Computed values

- Si, Te–Sb complex (Te(Si)–Sb(Si)), charge 0, spin 1/2, about C3v symmetry, nucleus: Si with 3 Si at 2.33 to 2.34 Å and 1 Te at 2.57 Å, with the most spin, mean of 3 alike: DD-PBE0 on HSE06 geometries (remark: the cell is far too small for this state) net spin on the atom (in its Voronoi cell) 0.084 electrons
- monoclinic HfO2 in P2_1/c, No. 14, vacancy–S complex (V(O)–S(O)), charge +1, spin 1/2, on the O site with 3 Hf at a mean 2.08 Å and the O site with 3 Hf at a mean 2.08 Å, about C1 symmetry, nucleus: Hf with 7 O at 2.04 to 2.24 Å, 3.89 Å from the atom with the most spin: PBEsol on HSE06 geometries net spin on the atom (in its Voronoi cell) 0.008 electrons
- Ga1 N1, Mn–B complex (Mn(Ga)–B(Ga)), charge +2, spin 1, about Cs symmetry, nucleus: Mn with 4 N at 1.69 to 1.85 Å, part of the defect and with the most spin: r2SCAN on HSE06 geometries net spin on the atom (in its Voronoi cell) 1.925 electrons
- 4H-SiC in P63mc, Sc on Si's site, 4H polytype, charge 0, spin 1/2, on the quasi-cubic site of Si, about Cs symmetry, nucleus: C with 3 Si at 1.83 to 1.84 Å and 1 Sc at 2.11 Å, 3.57 Å from the atom with the most spin, mean of 2 alike: r2SCAN on HSE06 geometries net spin on the atom (in its Voronoi cell) 0.044 electrons
- Al1 N1, N–Sc complex (N(i)–Sc(Al)), charge +1, spin 1, about Cs symmetry, nucleus: Sc with 6 N at 2.02 to 2.55 Å, part of the defect, 2.14 Å from the atom with the most spin: r2SCAN on HSE06 geometries net spin on the atom (in its Voronoi cell) 0.060 electrons
- HfSiO4 in I41/amd, Al on Si's site next to Y on Hf's site, charge -1, spin 1/2, about Cs symmetry, nucleus: Hf with 8 O at 2.02 to 2.30 Å, 4.47 Å from the atom with the most spin: HSE06 net spin on the atom (in its Voronoi cell) -0.001 electrons, net d spin on the atom (in its PAW sphere) -0.001 electrons
- ordered Hf0.5Zr0.5O2 in Pc, No. 7, vacancy–W complex (V(Zr)–W(Hf)), polar orthorhombic phase, Hf and Zr in alternate (001) planes, charge -3, spin 1/2, about C1 symmetry, nucleus: Zr with 7 O at 2.04 to 2.25 Å, 3.47 Å from the atom with the most spin: DD-PBE0 on HSE06 geometries net spin on the atom (in its Voronoi cell) 0.004 electrons
- alpha-quartz SiO2 in P3221, Al on Si's site next to Sn on Si's site, charge 0, spin 1/2, about C1 symmetry, nucleus: Si with 4 O at 1.61 to 1.62 Å, 3.68 Å from the atom with the most spin: HSE06 (remark: HSE06, which gave the structure, may spread the hole too far) net spin on the atom (in its Voronoi cell) -0.001 electrons, net s spin on the atom (in its PAW sphere) -0.001 electrons, net p spin on the atom (in its PAW sphere) -0.001 electrons, net d spin on the atom (in its PAW sphere) 0.002 electrons
- Ga1 P1, Au on the Ga site (Au(Ga)), charge +1, spin 3/2, about Td symmetry, nucleus: P with 4 Ga at 2.36 to 2.37 Å, 5.95 Å from the atom with the most spin, mean of 12 alike: HSE06 (remark: the ground state is unsure) net spin on the atom (in its Voronoi cell) 0.041 electrons, net s spin on the atom (in its PAW sphere) 0.002 electrons, net p spin on the atom (in its PAW sphere) 0.025 electrons
- m-ZrO2, Ta–Si complex (Ta(Zr)–Si(Zr)), charge 0, spin 1/2, about C1 symmetry, nucleus: Ta with 7 O at 1.95 to 2.27 Å, part of the defect, 3.74 Å from the atom with the most spin: HSE06 (remark: this charge is never the stable one) net spin on the atom (in its Voronoi cell) 0.010 electrons, net s spin on the atom (in its PAW sphere) 0.001 electrons, net d spin on the atom (in its PAW sphere) 0.010 electrons
- ZrSiO4 in I41/amd, Y on Zr's site, charge 0, spin 1/2, about C1 symmetry, nucleus: Y with 8 O at 2.22 to 2.39 Å, part of the defect, 4.83 Å from the atom with the most spin: r2SCAN on HSE06 geometries (remark: the defect's images may have set the spin's place) net spin on the atom (in its Voronoi cell) 0.002 electrons
- Ge, Cr at a substitutional site (Cr(Ge)), at the measured lattice, charge -1, spin 3/2, about C3v symmetry, nucleus: Cr with 4 Ge at 2.45 to 2.46 Å, part of the defect and with the most spin: HSE06 (remark: may be spin-contaminated; sensitive to the k-mesh) net spin on the atom (in its Voronoi cell) 3.725 electrons, net s spin on the atom (in its PAW sphere) 0.046 electrons, net p spin on the atom (in its PAW sphere) 0.009 electrons, net d spin on the atom (in its PAW sphere) 3.424 electrons
- A-type La2O3, Si on the La site (Si(La)), charge 0, spin 1/2, about Cs symmetry, nucleus: La with 7 O at 2.35 to 2.74 Å, 8.64 Å from the atom with the most spin: PBEsol on HSE06 geometries (remark: this charge is never the stable one; probably depends on the cell's size) net spin on the atom (in its Voronoi cell) 0.005 electrons
- cubic Y2O3, Fe on the Y site (Fe(Y)), charge +1, spin 2, on the Y site with 6 O at a mean 2.28 Å, about Ci symmetry, nucleus: Y with 6 O at 2.23 to 2.43 Å, 3.47 Å from the atom with the most spin, mean of 2 alike: DD-PBE0 on HSE06 geometries net spin on the atom (in its Voronoi cell) 0.002 electrons
- In1 P1, In-on-P antisite defect (In(P)), charge +1, spin 3/2, about Td symmetry, nucleus: In with 4 P at 2.55 to 2.57 Å, 6.49 Å from the atom with the most spin, mean of 12 alike: HSE06 net spin on the atom (in its Voronoi cell) 0.013 electrons, net s spin on the atom (in its PAW sphere) 0.003 electrons, net p spin on the atom (in its PAW sphere) 0.010 electrons, net d spin on the atom (in its PAW sphere) 0.004 electrons